Calculated properties

A V_{Mg}-V_{Mg} pair in magnesium monoxide (in its lowest form at each charge) was studied in hybrid DFT (HSE06) (remark: the supercell may bias an open shell's anisotropy; not checked against measurements), where its lowest eigenvalue of the elastic dipole tensor in charge state -2, with the Fermi level at the VBM (positive for lattice expansion) equals 3.0 eV, its intermediate principal value of the elastic dipole tensor (positive = expansive) for charge state -2, Fermi level at the VBM equals 8.0 eV and its elastic dipole tensor, max. principal value (q = -2, E_F at VBM, > 0 for expansion) equals 11.4 eV.

Within r2SCAN+rVV10, the reaction Si-C + HF → Si-F + H-C of one molecule with one Si-C bond in H-containing amorphous SiOCN (11 at.% H, simulated as Si₄₀O₄₀N₁₈C₁₀H₁₄) (at one 1.98 Å bond picked for a low product, with the attacked Si bonded to 3 O and 1 C, and the leaving C to 2 H and 2 Si at angles of 101°, 102° and 140° to the bond, before the molecule comes) (remark: the glass is a bond-switching model) is found to have an attacked-Si Bader charge of 3.09 e and a Bader charge on the leaving C atom of -1.33 e.

a single Mo adatom on Cu(111) with W in a quarter of its top layer was studied in DFT (PBEsol) (remark: the same calculation in r2SCAN+rVV10 missed its lab check on metal adatoms; the adatom is metastable, as it's lower once it enters or rearranges the surface; functionals disagree on its spin; the added element's arrangement is assumed), where its adatom binding energy relative to the free atom (negative = bound) equals -5.059 eV.

Within DFT (r2SCAN), an As_{N}-V_{N} pair in gallium mononitride (in its lowest form at each charge) (remark: not checked against measurements) is found to have a lowest principal elastic dipole moment at charge 0 (positive sign: defect expands the lattice) of 12.9 eV, a second-largest principal component of the elastic dipole tensor for charge state 0 (positive if the defect expands the lattice) of 14.3 eV and a maximum eigenvalue of the elastic dipole tensor P_ij for q = 0 (positive = expansive) of 26.6 eV.

A suspended (111)-oriented film, 0.71 nm in thickness, of metallic silver (Fm3̄m, No. 225) (3 atomic layers, 300 K, current along [10-1]) was studied in PBEsol on rescaled r2SCAN geometries (remark: not checked against measurements), where its ballistic conductance per unit width G/W equals 8.81 G₀/nm, its specific ballistic conductance G_b/A equals 0.973 ×10¹⁵ S/m², its (G_bal/A)/(G_bal/A)_bulk equals 1.05 and its conductivity relative to bulk at the same constant relaxation time equals 1.00.

Within PBE0-D3(BJ)/SMD//B3LYP-D4, Si–N bond scission by aqueous HF/CH3COOH in the SiN_x model cluster Si(NH₂)₂(OH)-NHSiH₃ (3 further explicit waters, etchant at 1 mol/L, its parts already together, associative path) (remark: this method missed its lab check; the change with temperature is unreliable; probably overstates the barrier, as another protonated group would leave first; a lower path may exist; ωB97M-V's Si-N barriers are far below those from measured etch rates) is found to have a log10 of the pseudo-first-order Eyring rate constant per bond in s⁻¹ at 80 °C and 1 mol/L preassociated etchant of 3.6.

Within harmonic transition-state theory on RPBE//rev-vdW-DF2, opening of the adsorbed cyclo[C(CHCH₃)CHCHCHCH] ring into CH₃CHC(CH)CHCHCH* on Si-terminated CoSi₂(111) is found to have a log10 of the forward rate coefficient in s⁻¹ at 200 °C of 1.7, a log10 of the forward rate coefficient in s⁻¹ at 300 °C of 3.6, a log10 of the forward rate coefficient in s⁻¹ at 400 °C of 4.9, a decadic logarithm of the backward rate coefficient in s⁻¹ at 300 °C of 7.1 and a log10 of the reaction probability per gas-surface collision at 300 °C of -13.7.

Within ωB97M-V//r2SCAN+rVV10, AlCl3 adsorbed on a-SiO₂ (4.1 OH/nm²) (1.45 nm² cell) (remark: not checked against measurements; one patch of a glass that a learned potential made; the reference surface relaxed to a lower form; the slab has a lower form) is found to have a non-dissociative adsorption energy (negative if bound) of -1.79 eV.

the gas-phase homolysis Ca(C3H5) → Ca + C3H5• (allyl) was studied in r2SCAN-D4//ωB97X-D3(BJ) (remark: not checked against measurements), where its bond dissociation energy at 0 K equals 1.82 eV.

One Kr atom in fluorosilicate glass (SiOF) with 7% F (modelled as Si36F8O68) was studied in transition-state theory on r2SCAN on r2SCAN+rVV10 geometries (remark: not checked against measurements; the glass is a bond-switching model; may hold only below about 10^5 Pa; uncertain by an order of magnitude or more; a real film may be far more permeable), where its median log10 gas permeability over 5 cells (mol·m⁻¹·s⁻¹·Pa⁻¹, dilute limit, 25 °C) equals -35.1.

Ta- and N-doped o-HfO₂ (Pca2₁), Ta on 12.5% of cation sites and N on 6.25% of anion sites (stress-free, one quasi-random Hf28Ta4O60N4 cell) was studied in r2SCAN+rVV10, where its N effective coordination number equals 3.8 and its average bond length of N equals 2.098 Å.

Within r2SCAN with semicore states, an O atom (bonded to 2 In and 1 Ga at 1.84 to 2.41 Å) in low-density non-crystalline InGaZnO₄ (mass density 4.75 g/cm³) (defect-free, quenched sample 2) (remark: such values missed their lab check; a learned potential made the glass) is found to have a ¹⁷O quadrupole coupling C_Q (eQV_zz/h) of -4.70 MHz.

Within ωB97X-D3(BJ), gaseous MoH5⁺ (triplet, rearranged, cation of: molybdenum pentahydride) is found to have a shortest Mo–H distance of 1.647 Å.

Within HISS, a Bi_{Ge}-V_{Ge} pair in germanium (net spin 2 μB at charge -1 and 1 μB at charge -2) (remark: the spin is unsure; from an extrapolated curve; such barriers missed their lab check, and real ones can be far lower) is found to have a classical electron capture barrier at charge -1 from the configuration coordinate diagram of 0.30 eV and a classical barrier to hole trapping by the defect in charge state -2, from configuration-coordinate curves of 0.76 eV.

Within ωB97M-V//ωB97X-D3(BJ), gaseous AlH(AsH3) (name: (arsine)hydridoaluminium) (remark: the neutral has a lower form) is found to have a GS spin multiplicity of 1.

one Br atom on free-standing monolayer h-BN with a divacancy was studied in RPBE-D3(0) on r2SCAN+rVV10 geometries (remark: r2SCAN+rVV10 missed the one such barrier measured; bonds of the sheet break open; only between two bound sites, not for getting free; leaving the opening costs more; partly strain, at r2SCAN+rVV10's lattice constant), where its energy barrier for passing through the sheet from the landing site equals 0.91 eV.